First-principles data

Formula, Symmetry, System, Method, Remark, Result
bixbyite In₂O₃, No. 206, "Ti_In-V_In complex, S = 1/2 center of charge -1 and roughly C1 symmetry, on one In site coordinated by 6 O at 2.18 Å on average and another by 6 O at 2.19 Å on average", r2SCAN on HSE06 geometries, this charge is never the stable one, N↑ − N↓ summed over all In atoms -0.03 electrons; N↑ − N↓ summed over all O atoms 1.03 electrons; N↑ − N↓ summed over all Ti atoms 0.00 electrons
Si-I, -, "In_Si-In_Si complex, q = -1, S = 1/2, approximately D3d symmetry", r2SCAN on HSE06 geometries, -, N↑ − N↓ summed over all In atoms 0.48 electrons; N↑ − N↓ summed over all Si atoms 0.52 electrons
ZB InP, -, "V_P center, spin-1/2 defect with charge +2 in a roughly C_3v configuration", DFT-HSE06, this charge is never the stable one, N↑ − N↓ summed over all In atoms 0.73 electrons; N↑ − N↓ summed over all P atoms 0.27 electrons